Simulation summary

We ran HSE06 with spin-orbit coupling on monoclinic TlYP$_{2}$Se$_{6}$ (P2$_{1}$, #4) and found that its α$_{R}$ (VBM, HSE06) is 0.29 eV Å, its overall uniaxial spin fraction at the conduction band minimum in HSE06 is 88 %, its offset of the smallest direct gap above the band gap from the HSE06 hybrid functional with spin-orbit interaction is 0.27 eV, its overall single-axis fraction of the VBM spin texture (HSE06) is 93 % and its valley splitting at the valence band maximum (HSE06) is 0.000 meV.